Calculated properties

- amorphous HfO2 on amorphous InGaZnO4, O vacancy with added 2 F (charge 0; 0.8 Å into the amorphous HfO2 from the interface; nearest its centre are O at 0.8 Å, Hf at 1.8 Å and F at 1.8 Å) in a stack: PBEsol on HSE06 geometries (remark: atoms' shifts narrowly missed their lab check; one small model of the interface; includes a wider rearrangement of the stack; atoms move off their sites) initial-state O 1s binding-energy shift caused by the defect (one atom 0.8 Å from the defect's centre) -0.63 eV, initial-state Hf 4f binding-energy shift caused by the defect (one atom 1.8 Å from the defect's centre) -0.20 eV, initial-state Zn 2p binding-energy shift caused by the defect (one atom 2.1 Å from the defect's centre) 0.18 eV, initial-state O 1s binding-energy shift caused by the defect (one atom 2.2 Å from the defect's centre) 0.52 eV, initial-state Hf 4f binding-energy shift caused by the defect (one atom 2.7 Å from the defect's centre) -0.14 eV, initial-state O 1s binding-energy shift caused by the defect (one atom 2.9 Å from the defect's centre) -0.24 eV
- an adlayer of atomic O on Pt(111), 1.29 nm² cell: harmonic free energies on r²SCAN+rVV10//rev-vdW-DF2 (remark: rough, and ignores reactions) equilibrium coverage (200 °C, under 10 Pa of O2) 7.0 per nm², equilibrium coverage (300 °C, under 10 Pa of O2) 7.0 per nm², equilibrium coverage (400 °C, under 10 Pa of O2) 4.7 per nm²
- cyclo[CH2CH2CH2CH2CHCH] adsorbed on Mo(111): RPBE//rev-vdW-DF2 (remark: the same calculation in rev-vdW-DF2 missed its lab check) adsorption energy (negative if bound) -0.10 eV, formation energy (against CH4(g) and H2(g)) 5.93 eV
- reaction Rh(cod)(Cp)* → Rh(cyclo[CH2CH2CHCHCH2CHCHCH])(Cp)* + H* on Rh(111) precovered with 3.8 NH per nm², 1.57 nm² cell, cod: 1,5-cyclooctadiene: RPBE//rev-vdW-DF2 (remark: any barrier to entering the layer is left out) energy of the transition state relative to the gas-phase reactant 1.42 eV
- InGaZnO4 (amorphous, low density, 4.75 g/cm³), 10 O atoms (those within 4 Å of the defect) at an O vacancy (charge 0; the missing O was bonded to 2 In and 1 Ga; nearest metals In at 1.7 Å, Ga at 1.7 Å, In at 1.8 Å, Zn at 3.4 Å and In at 3.8 Å): r²SCAN (remark: not checked against measurements; a learned potential made the glass) mean initial-state O 1s binding-energy shift (relative to the same atoms without the defect) 0.02 eV
- alpha-Si3N4, Sr(Si), substitutional on Wyckoff letter c (multiplicity 6), nitrogen coordination number 4, mean neighbour distance 1.74 Å: r²SCAN (remark: this charge state isn't settled) distance from the Sr atom to its nearest neighbour, N (charge -2) 2.39 Å, displacement of the Sr atom from the lattice site (charge -2) 2.26 Å
- hydroxylated α-cristobalite SiO2(101) (single silanols, 4.9 OH/nm²), N atom (in C12H34N4Zr; bonded to H, 2 C and Zr; donating an H bond to O) of reacted Zr(NEtMe)4 (turned into C12H34N4Zr (with H2 from the slab, on O)), adsorbate coverage of 0.61 per nm²: r²SCAN+rVV10 (remark: other products may be lower) bond length N-H 1.05 Å, shortest bond length N-C 1.47 Å, longest bond length N-C 1.48 Å, bond length N-Zr 2.34 Å, hydrogen-bond length from H to its acceptor (donated to O) 1.70 Å, height above the adsorbate-free surface's top heavy atom 1.8 Å
- tetragonal Pt2 Si1 (I4/mmm, No. 139), random substitution of platinum by silicon, 9% of Pt sites, equivalent to 6.1 per 100 total lattice sites: GGA-PBEsol (remark: even the perfect host changes shape in PBEsol, so it may not keep this structure; many defects may have changed form on relaxing; a cell changed shape, which a film might not allow) density 14.0 g/cm³, volume change from the perfect crystal with as many sites (uncertain by 0.5 points or more) 0.6 %
- hydroxylated rutile SnO2(110), with 4.7 terminal OH and 4.7 bridging OH per nm², reaction O-H* + SiMe3(NMe2) → O-SiMe3* + HNMe2 (SiMe3(NMe2) = (dimethylamino)trimethylsilane), cell footprint 1.29 nm²: HSE06-D3(BJ)//r²SCAN+rVV10 (remark: r2SCAN+rVV10 missed its lab check on barriers; a lower path may exist; a lower, reacted state exists; sensitive to the slab's thickness) activation barrier (from the adsorbed state) 0.73 eV
- dissociative ionization of gaseous HfH3Cl into HfH3 + Cl⁺ + 2 e⁻ by electron impact: r²SCAN-D4//ωB97X-D3(BJ) (remark: not checked against measurements) thermochemical threshold energy at 0 K 18.63 eV
- amorphous In-Ga-Zn-O (In:Ga:Zn = 2:1:1), O atom (bonded to 1 In, 1 Ga and 2 Zn at 1.92 to 2.14 Å), defect-free, melt-quenched sample 5: LAK on r²SCAN geometries (remark: such values missed their lab check; a learned potential made the glass) quadrupole coupling C_Q of ¹⁷O -3.22 MHz
- HfZrO4 (Pc), interstitial In, an ordered alloy, in the lowest form on its migration path: r²SCAN (remark: depends on the cell's size; a rival form or path lies close; not checked against measurements) relaxation volume (charge +3, Fermi level at the valence band top) 26.2 Å³, relaxation volume (charge +3, Fermi level at the conduction band bottom) 32.5 Å³
- Ta3N5 (Cmcm), Fe on Ta's site, on the 4c site with 6 N neighbours at a mean 2.08 Å: HSE (remark: this charge state isn't settled) distance from the Fe atom to its nearest neighbour, N (charge +4) 1.91 Å, displacement of the Fe atom from the lattice site (charge +4) 0.48 Å, distance from the Fe atom to its nearest neighbour, N (charge +3) 2.04 Å, displacement of the Fe atom from the lattice site (charge +3) 0.28 Å, distance from the Fe atom to its nearest neighbour, N (charge -2) 2.01 Å, displacement of the Fe atom from the lattice site (charge -2) 0.08 Å
- gas-phase reaction Co(MeCp)2 + NH3 → Co(MeCp)(NH2) + MeCpH: r²SCAN-D4//PBE0-D3(BJ) (remark: not checked against measurements; the saddle lies below the separated products; a ground state's spin is unsure; the products need a change of spin; the barrier from the reactants' complex may be much higher) activation enthalpy at 298 K (one step, from separated reactants) 111.3 kJ/mol
- (Ca, Ta)-codoped GaN in the rocksalt structure (25% and 12.5% of cation sites, respectively), unstressed, disorder represented by a single Ga30Ca12Ta6N48 quasirandom cell: r²SCAN+rVV10 volume per cation site 23.10 Å³
- wurtzite GaN (P6_3mc, No. 186), Vac(Ga)–Mn(Ga) center, spin-polarized, total moment 4 μB at charge state +1 and 5 μB at charge state 0: r²SCAN (remark: the spin is unsure) mass-weighted displacement ΔQ between the charge states (+1/0) 1.31 amu^½ Å, largest displacement of an atom between the charge states (+1/0) 0.12 Å